First-principles data

crystal; symmetry; method; calculated E_gap [eV]
Sn7Be16VGe8As32; P-4, No. 81; r2SCANh; 0.8
MgPb2Sr3O8; Pm, No. 6; DD-r2SCANH with spin-orbit coupling; 3.3